DFT results

We ran r2SCAN+rVV10 on a loss peak (mostly the O-H stretch of OH bonded to Hf and Si) in the infrared difference spectrum (after less before, reacting groups only, field normal to the surface, 20 cm-1 line width) of the step Hf-O-H* + ZnEt2 → Hf-O-ZnEt* + C2H6 (earlier: HfCl4 binds at O-H and loses Cl as HCl, then H2O replaces the grafted group's Cl with OH, releasing HCl (three times)) on SiO2(101) (α-cristobalite, 4.9 single silanols/nm²) (supercell cross-section 1.6 nm²) (remark: such values missed their lab check in r2SCAN+rVV10; the product may have lower forms) and found that its harmonic wavenumber is 3693 cm-1.
We ran r2SCAN+rVV10 on a gain peak (mostly the N-H stretch of weakly hydrogen-bonded NH bonded to three Ga) in the infrared difference spectrum (after less before, reacting groups only, field normal to the surface, 20 cm-1 line width) of the step N-H* + HfCl4 → N-HfCl3* + HCl on (10-10) face of GaN whose topmost Ga atoms each carry one NH2 and whose topmost N atoms each carry one H (supercell cross-section 1.0 nm²) (remark: the product may have lower forms) and found that its harmonic wavenumber is 3352 cm-1.
We ran r²SCAN on Al on Ge's site next to N on Ge's site in diamond-cubic Ge [Fd-3m] (at the measured lattice, charge -2, Cs symmetry, local vibrational mode: the 4th highest of 5, an asymmetric Ge-Al-Ge stretch) (remark: the cell may be too small) and found that its harmonic wavenumber is 319 cm-1.
We ran r2SCAN+rVV10 on a loss peak (mostly the Si-H stretch of SiH2 bonded to N and O; the higher in wavenumber of 2 such) in the infrared difference spectrum (after less before, reacting groups only, field normal to the surface, 20 cm-1 line width) of the step O-SiH2(NHtBu)* + H2O → O-SiH2(OH)* + tBuNH2 (earlier: SiH2(NHtBu)2 binds at O-H and loses NHtBu as tBuNH2) on InGaZnO4 (amorphous, surface OH: 6.9 nm⁻²) (supercell cross-section 1.2 nm²) (remark: such values missed their lab check in r2SCAN+rVV10; one small patch, and a learned potential made the glass; the product may have lower forms) and found that its harmonic wavenumber is 2243 cm-1.